Simulation summary

| Compound | Space group | Functional | Enthalpy of formation [eV per atom] |
|---|---|---|---|
| Th | Fm-3m | r²SCAN | 0.00 |